| formula | symmetry | system | method | remark | result |
|---|---|---|---|---|---|
| BN | F-43m | C on B's site next to O on N's site, charge +1, spin 1/2, about C3v symmetry, nucleus: N with 1 C at 1.44 Å and 3 B at 1.58 to 1.60 Å, 1.44 Å from the atom with the most spin, mean of 3 alike | HSE | - | smallest-magnitude principal value of the ¹⁴N hyperfine tensor -1.33 MHz; ¹⁴N A-tensor eigenvalue of intermediate magnitude -6.96 MHz; A(¹⁴N) principal value (largest in magnitude) -7.61 MHz; core contribution to A_iso(¹⁴N) -0.27 MHz |
| H loss from COOH* to give CO2* and H* on the Si-terminated (210) facet of HfSi (axis convention b < c < a) | - | - | rev-vdW-DF2 | not checked against measurements | ΔE of reaction with adsorbates at infinite separation -0.70 eV |
| monoclinic HfO2(001) hydroxylated to 7.6 bridging OH/nm² | - | reaction O-AlMe(OiPr)* + H2O → O-Al(OH)(OiPr)* + CH4 (co-reactant's ligand exchange; following O-H* + AlMe2(OiPr) → O-AlMe(OiPr)* + CH4; the grafted Al is bonded to two O and one OH of the surface), 1.06 nm² cell | transition-state theory on r2SCAN+rVV10 | this method missed its lab check on barriers; the barrier may be largely the molecule's release from another site | lg(r/s⁻¹) per vacant site for reaction from the gas phase at 300 °C and 1 Torr 2.9; lg(r/s⁻¹) per vacant site for reaction from the gas phase at 400 °C and 1 Torr 2.9; common logarithm of the rate coefficient in s⁻¹ for reaction from the adsorbed state at T = 100 °C -0.4; common logarithm of the rate coefficient in s⁻¹ for reaction from the adsorbed state at T = 200 °C 2.6; common logarithm of the rate coefficient in s⁻¹ for reaction from the adsorbed state at T = 300 °C 4.5; common logarithm of the rate coefficient in s⁻¹ for reaction from the adsorbed state at T = 400 °C 5.8 |
| SiH2Cl2* → SiH2Cl* + Cl* step on Ni/Si-terminated NiSi(111) carrying 1.3 preadsorbed N,N'-diisopropylacetamidinate (iPr-amd) ligands per nm² | - | 1.54 nm² cell, iPr-amd: N,N'-diisopropylacetamidinate | harmonic transition-state theory on rev-vdW-DF2 | this method missed its lab check on clean surfaces' barriers | log10 of the forward rate coefficient in s⁻¹ at 200 °C 6.3; log10 of the forward rate coefficient in s⁻¹ at 300 °C 7.3; log10 of the forward rate coefficient in s⁻¹ at 400 °C 7.9; log10 kb (s⁻¹ per site, unit coverages) at 300 °C -2.2; log10 of the unblocked reaction probability per gas-surface encounter at 300 °C (no blocking by the layer) -4.3 |
| SiH4(a) → SiH3(a) + H(a) on Si-terminated t-WSi2(112) predosed to a coverage of 16.9 F atoms/nm² | - | 1.24 nm² cell | r2SCAN+rVV10//rev-vdW-DF2 | the same calculation in rev-vdW-DF2 missed its lab check on clean surfaces' barriers; the layer has a lower arrangement that the search missed; the surface itself rearranges; the layer rearranges into a higher form than its reference, and a lower one may exist; may include a further rebuilding of the surface | energy of the activated complex relative to the reactant in the gas phase 1.52 eV; TS energy shift, covered minus clean surface, gas-referenced 1.37 eV |
| aluminum trifluoride | - | primary knock-on fluorine atom, α-AlF3 structure, bonded to 2 Al, 176-atom cell at 0 K, kicked about 3° off the line of one of its bonds, away from that neighbour, 29° from pointing at a bonded neighbour, 57° from the c axis, on a line that passes 0.8 Å from the F atom 5.0 Å ahead, one trajectory after a recoil of 39.1 eV | r2SCAN molecular dynamics | - | distance between the recoiling atom and its original site 342.76 fs into the recoil 3.44 Å |
| HCOOH* → HCO* + OH* on CH2CHCH2/Ir(211) (CH2CHCH2 precoverage = 1.8 nm⁻²) | - | 1.09 nm² cell | harmonic transition-state theory on RPBE//rev-vdW-DF2 | any barrier to entering the layer is left out | log10 of the unblocked reaction probability per gas-surface encounter at 300 °C (no blocking by the layer) -8.2 |
| wurtzite aluminum nitride | P6_3mc | W incorporated on the Al sublattice, net spin 2 μB at charge +1 and 3 μB at charge 0 | r²SCAN | the spin is unsure; such energies were too low in their lab check | vertical PL energy, conduction band electron captured by the defect at q = +1 0.58 eV; vertical excitation energy from the defect level to the CBM, initial charge state 0 2.54 eV; vertical luminescence energy for valence-band hole capture, initial defect charge 0 2.37 eV; vertical optical ionization energy, hole to the valence band, initial charge state +1 4.33 eV |
| Si4O5N2/Si(001) | - | regular Si-Si bond with added F (charge 0; spin moment 1 μB; 0.9 Å into the Si from the interface; nearest its centre are F at 0.5 Å, Si at 1.9 Å and Si at 2.2 Å) in a stack | PBEsol on HSE06 geometries | atoms' shifts narrowly missed their lab check; one small model of the interface; a bond of the stack has broken | defect-induced initial-state Si 2p core-level shift for one atom 4.0 Å from the defect center -0.05 eV; defect-induced initial-state O 1s core-level shift for one atom 4.4 Å from the defect center 0.01 eV; initial-state ΔBE(Si 2p) due to the defect (avg. of 2 atoms, 5.0 Å from defect center) -0.05 eV; defect-induced initial-state N 1s core-level shift for one atom 5.0 Å from the defect center 0.01 eV; defect-induced initial-state Si 2p core-level shift for one atom 5.7 Å from the defect center 0.27 eV |
| a-InGaZnO (In:Ga:Zn = 1:2:1) | - | O atom (bonded to 2 In, 1 Ga and 1 Zn; 2.54 Å from the defect) at interstitial H (charge +1; as a hydroxyl; nearest metals Zn at 2.4 Å, Ga at 2.5 Å, In at 2.7 Å, Zn at 2.8 Å and Zn at 2.9 Å) | HSE06 on r2SCAN geometries | such values missed their lab check; a learned potential made the glass | oxygen-17 quadrupolar coupling C_Q 4.31 MHz |
| a-InGaZnO (In:Ga:Zn = 5:1:3) | - | O atom (bonded to 3 In; to 4 In without the defect; 2.92 Å from the defect) at an O vacancy (charge +2; the missing O was bonded to 2 In and 1 Ga; nearest metals In at 1.4 Å, In at 2.5 Å, Zn at 2.9 Å, Ga at 3.0 Å and Zn at 3.3 Å) | r²SCAN | such values missed their lab check; a learned potential made the glass; includes a lasting rearrangement of the glass | oxygen-17 quadrupolar coupling C_Q 4.95 MHz; electric field gradient asymmetry parameter 0.19 |
| 4H-silicon carbide | - | defect pair of H at an interstitial site and Be incorporated on the Si sublattice, 4H polytype, charge 0, spin 1/2, on the quasi-cubic site of Si, about C1 symmetry, nucleus: H with 1 C at 1.08 Å, part of the defect, 2.45 Å from the atom with the most spin | HSE | - | isotropic hyperfine constant a of the ¹H nucleus 0.80 MHz; ¹H anisotropic hyperfine constant b (A∥ = a + 2b) 2.15 MHz; Voronoi atomic spin population ρ 0.005 electrons |
| clean (110) surface of InAs | - | surface In atom (bonded to 3 As, and to N of the adsorbate; 0.2 Å below the adsorbate-free surface's top heavy atom) beside the adsorbed product of the step NH3 → NH2* + H* (NH3 dissociates at a bond to H), coverage 0.64 per nm² | r2SCAN on r2SCAN+rVV10 geometries | the product may have lower forms | Bader atomic charge q(In) in the electronic ground state 1.04 e; Bader charge of In with the core hole (hole charge included) 1.20 e |
| CH2OH on acac-precovered Ru(10-15) (1.8 acac/nm²) | - | 1.69 nm² cell, acac: acetylacetonate | r2SCAN+rVV10//rev-vdW-DF2 | the same calculation in rev-vdW-DF2 missed its lab check on clean surfaces; the clean surface's cell may differ in width | shift in adsorption energy vs. the clean surface (positive if weaker) -0.14 eV |
| bilayer heterojunction with a MoS2 top layer and a polar CuGaP2Se6 bottom layer | - | 2×2 on 1×1 cells, the polar layer strained to fit, as the polar layer's dipole switches from away from MoS2 to toward it | optB86b-vdW | not checked against measurements; sensitive to the choice of valence shells | ΔE per unit area -1.68 meV/Å² |
| a-InGaZnO (In:Ga:Zn = 2:1:2) | - | In atom (bonded to 5 O; 3.91 Å from the defect) at an O vacancy holding two H (charge +2; as one H on metal and a hydroxyl; the missing O was bonded to 2 In and 1 Zn; nearest metals In at 1.8 Å, Zn at 2.5 Å, Zn at 2.7 Å, In at 2.8 Å and Zn at 3.2 Å) | HSE06 on r2SCAN geometries | such values missed their lab check, which had only other elements; a learned potential made the glass; the structure isn't a minimum in HSE06; includes a lasting rearrangement of the glass | ¹¹⁵In C_Q 371 MHz |